Calculated properties

RbInGeBr₆ (P312, trigonal); LAK (remark: doubtful: it relaxed to a cell whose proportions differ from the given one's by over 8%); ΔH_f: -1.26 eV per atom
ordered PbS₀.₂Se₀.₈ (C2/m, monoclinic); HSE12s (remark: doubtful); hole conductivity effective mass (directional harmonic mean): 0.126 mₑ
CaZn4O5 (I4/mmm); r2SCAN+D3(BJ); electron band mass: 0.22 mₑ
PoAlGaSe4 (I-4); r2SCAN meta-GGA; electron band mass: 0.31 mₑ
NbOsBi (F-43m), on the lattice of NbOsSb; r2SCAN meta-GGA (remark: without LO-TO splitting); ω_max(Γ): 202 cm-1
2H-AlP, (0001) biaxial strain, ε = +1%; PET-OMat-S (machine-learned potential); cell volume per atom: 21.2 Å3/atom
AgGa₄AlTe₈ (P-42m, tetragonal); DFT (PBEsol) (remark: doubtful: the gap is so narrow that the bands may be inverted); hole conductivity effective mass (directional harmonic mean): 0.595 mₑ
MnScAlS₂Se₂ (P1, triclinic); PBEsol+SOC; maximum local spin moment: 4.247 μ_B; maximum absolute local orbital moment: 0.009 μ_B